Simulation summary

[r²SCAN] cesium aluminum tantalum oxide Cs3Al2TaO7 [P6_3/mmc]: density = 5.99 g/cc, decomposition energy (negative if stable) = 67 meV per atom, cohesion energy = 5.59 eV per atom
[r2SCAN+U] cobalt tetrafluoride (CoF4) [P2/c]: density = 3.72 g/cc, decomposition energy (negative if stable) = 38 meV per atom
[r2SCAN+U] K3Mg2Cr2F12 [C2/c]: density = 3.24 g/cc, decomposition energy (negative if stable) = 17 meV per atom, DOS at EF = 0.09 per eV per atom
[r2SCAN+rVV10] CsPdCl3 [Ibam]: density = 3.86 g/cc, decomposition energy (negative if stable) = 48 meV per atom, cohesion energy = 3.22 eV per atom
[r²SCAN] uranium chromium silicide UCr2Si2 [I4/mmm]: density = 7.78 g/cc, decomposition energy (negative if stable) = -118 meV per atom, cohesion energy = 4.74 eV per atom, DOS at EF = 0.82 per eV per atom
[r²SCAN] La-Mg-Al compound LaMgAl2 [Cmmm]: density = 3.65 g/cc, decomposition energy (negative if stable) = 43 meV per atom, cohesion energy = 3.57 eV per atom, DOS at EF = 0.46 per eV per atom
[r2SCAN+rVV10] lithium silver antimonide Li2AgSb [Fm-3m]: density = 5.86 g/cc, decomposition energy (negative if stable) = 64 meV per atom, cohesion energy = 2.73 eV per atom, DOS at EF = 0.31 per eV per atom
[r²SCAN] spinel LiCrGeO4 [Imma]: density = 4.70 g/cc, decomposition energy (negative if stable) = -31 meV per atom, cohesion energy = 5.10 eV per atom; vs lab value: LiCrGeO4 (spinel, Fd-3m): density = 4.72 g/cm³ (X-ray density)
[r²SCAN] Cs5Zr2I2F11 [I4/mmm]: density = 3.79 g/cc, decomposition energy (negative if stable) = 53 meV per atom, cohesion energy = 4.66 eV per atom
[r2SCAN+D4] (PHClF)(PClF2) [P1]: density = 2.02 g/cc, decomposition energy (negative if stable) = 101 meV per atom
[r2SCAN+U] barium monoferrite (BaFe2O4) [R3]: density = 4.19 g/cc; vs lab value: BaFe2O4 (hexagonal, P63/mmc): density = 4.78 g/cm³ (298 K, X-ray)
[r2SCAN+rVV10] calcium yttrium tin oxide Ca2Y2Sn2O [I4/mmm]: density = 4.95 g/cc, cohesion energy = 4.81 eV per atom, DOS at EF = 0.056 per eV per atom
[GGA-PBE] Ta2Nb5C3Te8 [P-3m1]: density = 7.71 g/cc, decomposition energy (negative if stable) = 25 meV per atom, cohesion energy = 5.71 eV per atom, DOS at EF = 0.35 per eV per atom
[GGA-PBE] cesium rubidium selenide CsRbSe [F-43m]: density = 3.42 g/cc, decomposition energy (negative if stable) = 9 meV per atom, cohesion energy = 2.43 eV per atom
[r²SCAN] Zr-Pb-Bi compound Zr10Pb3Bi3 [P-62m]: density = 9.45 g/cc, decomposition energy (negative if stable) = 9 meV per atom, cohesion energy = 4.91 eV per atom, DOS at EF = 0.66 per eV per atom
[r2SCAN+U] Mg2NiCo2O5 [Immm]: density = 5.39 g/cc, decomposition energy (negative if stable) = 0 meV per atom
[r²SCAN] LiLu2NbO6 [R3]: density = 7.22 g/cc, decomposition energy (negative if stable) = 74 meV per atom, cohesion energy = 6.66 eV per atom
[r²SCAN] mercury platinum fluoride HgPtF6 [R-3m]: density = 8.45 g/cc, decomposition energy (negative if stable) = 65 meV per atom, cohesion energy = 2.95 eV per atom; vs lab value: HgPtF6 (LiSbF6 type, R-3): density = 7.55 g/cm³ (powder)
[r2SCAN+U] barium samarium cobalt oxide BaSm2CoO5 [Immm]: density = 7.31 g/cc, decomposition energy (negative if stable) = -30 meV per atom
[r²SCAN] potassium iridium silicide KIr2Si2 [I4/mmm]: density = 8.60 g/cc, cohesion energy = 5.44 eV per atom, DOS at EF = 0.40 per eV per atom
[r²SCAN] wurtzite-derived zinc antimony nitride [Cmc2_1]: density = 6.32 g/cc, cohesion energy = 3.29 eV per atom
[r²SCAN] rubidium lutetium cadmium fluoride RbLuCdF6 [P-6]: density = 6.74 g/cc, decomposition energy (negative if stable) = 73 meV per atom, cohesion energy = 4.67 eV per atom
[r²SCAN] Li3AgS2 [P42/mcm]: density = 3.04 g/cc, decomposition energy (negative if stable) = 21 meV per atom, cohesion energy = 3.40 eV per atom
[r²SCAN] vanadium osmium beryllium silicide V4Os2BeSi [P1]: density = 10.31 g/cc, cohesion energy = 5.87 eV per atom, DOS at EF = 0.49 per eV per atom